Simulation summary

ZrPd2Cu(100) surface [I4/mmm], slab thickness = 5.9 Å / DFT (r2SCAN) / work function φ 4.18 eV
thallium astatide(001) surface [Fm-3m], slab thickness = 7.0 Å / DFT-PBEsol / surface energy γ 0.09 J/m2